{"compound": "CuTe(001) on top of GaSb(110)", "method": "r²SCAN+rVV10", "remark": "this method failed a lab check: work of separation", "ideal work of separation (W_sep) [J m-2]": 0.205}
{"compound": "Pb₂OClF(010) on top of CaZn₂As₂(101̄1)", "method": "r²SCAN+rVV10", "ideal work of separation (W_sep) [J m-2]": 0.353, "shortest interfacial contact distance [Å]": 2.51, "interface dipole barrier [eV]": -0.163}
{"compound": "Te₂O₅(101̄) on top of rhombohedral Al₂O₃(0001)", "method": "r²SCAN+rVV10", "ideal work of separation (W_sep) [J m-2]": 1.37, "shortest interfacial contact distance [Å]": 1.79, "interface dipole barrier [eV]": 0.637}
{"compound": "Pmmn Cu3Sn(001) on I41/a BaWO4(001)", "method": "r²SCAN+rVV10", "remark": "this method failed a lab check: work of separation", "ideal work of separation (W_sep) [J m-2]": 0.413}
{"compound": "MgAl₂S₄ bilayer", "method": "r²SCAN+rVV10", "remark": "this method failed a lab check: work of separation", "work of adhesion (Wad) [J m-2]": 0.240}
{"compound": "I4/mmm In(110) on C2/m NbAs2(20-1), fit 3", "method": "r²SCAN+rVV10", "ideal work of separation (W_sep) [J m-2]": 1.53, "shortest interfacial contact distance [Å]": 2.79, "contact potential difference [eV]": -0.909}
{"compound": "MgSe(100) on top of hexagonal Si₃N₄(101̄0)", "method": "r²SCAN+rVV10", "ideal work of separation (W_sep) [J m-2]": 1.62, "shortest interfacial contact distance [Å]": 2.00, "interface dipole barrier [eV]": -1.22}
{"compound": "TbZn(110) on top of NdZn(110)", "method": "r²SCAN+rVV10", "ideal work of separation (W_sep) [J m-2]": 2.32, "shortest interfacial contact distance [Å]": 3.08, "contact potential difference [eV]": 0.154}